First-principles data

We ran DFT (r2SCAN) on KSbSSe (No. 8) and found that its mean electron mass is 0.24 m_e. We ran WC on Cd2Zn3S3Se2 (No. 44) and found that its mean electron mass is 0.11 m_e. When Hf3Pt2Se10 (No. 12) is calculated with vdW-DF-C09, the mean electron mass is 0.60 m_e. We ran DFT (PBEsol) on Fe2Si3Ge5As3P5 (No. 1) and found that its mean electron mass is 0.33 m_e. When In2Sb2SeS (No. 6) is calculated with HSE06+D3, the mean electron mass is 0.42 m_e. We ran DFT (PBEsol) on Au2HgGeS4 (No. 31) and found that its mean electron mass is 0.46 m_e. When NaCuAgPS4 (No. 82) is calculated with BEEF-vdW, the mean electron mass is 0.26 m_e. We ran DFT-LDA on a 2D sheet of GaSe2 (No. 2) (1-layer) and found that its mean electron mass is 0.29 m_e.